HSE06 (partly with r2SCAN force constants) + T-matrix gives a Ti_In center in ZB InAs (charge state +1) (remark: not checked against measurements; the defect's scattering is probably a little low; a weak resonance can come from the cell's size) a frequency of resonant phonon scattering of 2.5 THz.
optB88-vdW//rev-vdW-DF2 gives the reaction 3 IrCp(CO)2(g) + 5/2 Si2H6(g) → Ir3Si5(s) + 3 CpH(g) + 6 CO(g) + 6 H2(g) (remark: this method missed its lab check, putting depositions too far uphill) an electronic contribution to the reaction energy of -2.16 eV, a Gibbs free energy of reaction at 200 °C and 1 bar partial pressure of each gas of -7.92 eV, a Gibbs free energy of reaction at 300 °C and 1 bar partial pressure of each gas of -9.03 eV and a Gibbs free energy of reaction at 400 °C and 1 bar partial pressure of each gas of -10.14 eV.
scalar-relativistic r2SCAN gives the isolated neutral H–Rb diatomic system (lowest-energy state found, separate α and β spatial orbitals) a spin-squared expectation value ⟨S²⟩ at 1.2 Å of 0.00, a spin-squared expectation value ⟨S²⟩ at 1.3 Å of 0.00, a spin-squared expectation value ⟨S²⟩ at 1.4 Å of 0.00, a spin-squared expectation value ⟨S²⟩ at 1.5 Å of 0.00, a spin-squared expectation value ⟨S²⟩ at 1.6 Å of 0.00 and a spin-squared expectation value ⟨S²⟩ at 1.8 Å of 0.00.
r2SCAN+rVV10 predicts that the reaction Si-N + H2 → Si-H + H-N of one molecule with one Si-N bond in SiN:H (amorphous, H content 20 at.%, model Si₄₄N₆₂H₂₆) (for one 1.88 Å Si–N bond chosen for its low-energy transition state, attacked Si coordinated by 4 N, leaving N by 3 Si, Si–N–Si angles 119° and 129° to that bond) (remark: not checked against measurements; the glass is a bond-switching model; counted from a lower form of the glass) has an energy of the pre-reaction complex relative to the gas-phase molecule and the bare glass of 0.28 eV.
r²SCAN gives an O atom (bonded to 1 In and 3 Zn; 2.71 Å from the defect) at interstitial H (charge -1; as a hydroxyl; nearest metals Zn at 2.5 Å, Zn at 2.5 Å, Zn at 2.6 Å, Ga at 2.7 Å and In at 2.8 Å) in amorphous In-Ga-Zn oxide (In:Ga:Zn = 1:1:2) (remark: not checked against measurements; a learned potential made the glass; metals trap two of the electrons, and in HSE06 such forms are almost never as stable as charge +1; includes a lasting rearrangement of the glass; without the cell's charged background, about 0.2 eV higher per unit of positive charge; with the core hole its sign may differ) an initial-state O 1s core-level shift (CLS) from the mean O binding energy in the defect-free film of -0.64 eV and a ΔEB(O 1s, initial state) with respect to the same site in the defect-free cell of -0.27 eV.
LC-ωPBE-D3(BJ)/SMD//B3LYP-D4 gives the Si-N bond-breaking step in wet etching of SiBN (modeled by the Si(OH)₃-NHBH₂ cluster) by liquid water (in neat water with 3 additional explicit waters, associative route) (remark: this method missed its lab check; in ωB97M-V/SMD it lies below a neighboring minimum, so is no barrier from that side) a ΔG_TS1 vs. isolated reactants (Si–O bond making plus 2 H transfers, T = 25 °C) of 92.8 kJ mol⁻¹.
r2SCAN+rVV10 predicts that the reaction AsH3(g) → AsH2* + H* (dissociative adsorption) at the two atoms of one dimer (bare Si and bare Si) on clean Si₀.₅Ge₀.₅(001) surface with (2×1) periodicity (surface cell area 2.46 nm²) (remark: this method missed its lab check on barriers; one random arrangement of the alloy) has an activation energy with respect to the adsorbed reactant of 0.71 eV, an ETS relative to separated reactants of -0.37 eV and an Ea,rev of 2.09 eV.
RPBE//rev-vdW-DF2 predicts that the reaction Ru(C6H6)* + O* → Ru* + cyclo[CH(O)CHCHCHCHCH]* on Ru(10-15) (remark: the saddle is only one stage's, and another may be higher; DFT didn't follow the whole path) has an Ea relative to separately adsorbed reactants of 2.60 eV.
ωB97M-V//ωB97X-D3(BJ) gives loss of neutral OH from gas-phase Se(OH)⁺ to give Se⁺ (remark: not checked against measurements) a fragmentation energy at 0 K of 3.40 eV.
LAK on r2SCAN geometries predicts that an In atom (bonded to 6 O; 2.46 Å from the defect) at interstitial H (charge -1; as a hydroxyl; nearest metals In at 2.4 Å, In at 2.5 Å, In at 2.6 Å, In at 2.9 Å and In at 3.1 Å) in In-Ga-Zn oxide (amorphous, 10:1:1 metal atomic ratio) (remark: such values missed their lab check, which had only other elements; a learned potential made the glass; it may ionize in a larger cell; metals trap two of the electrons, and in HSE06 such forms are almost never as stable as charge +1; the sign means little, as η is near 1) has a quadrupole coupling constant C_Q of ¹¹⁵In of 153 MHz.
ωB97X-D3(BJ) gives gaseous InF2Br⁻ (doublet, anion of: bromodifluoroindium) a zero-point energy of 0.095 eV.
rev-vdW-DF2//r2SCAN+rVV10 gives the reaction [C4H9S]* + HfCl4 → Cl* + [C4H9S]HfCl3 at a full inhibitor layer of butanethiol (bound by BuSH + OH* → C4H9S* + H2O; 3.3 per nm²), less one molecule per cell, on a-HfO₂ slab with 6.7 surface OH per nm² (1.19 nm² surface unit cell) (remark: not checked against measurements; one patch of a glass that a learned potential made; the separated products may be too high) an E(separated products) − E(separated reactants) of 0.52 eV.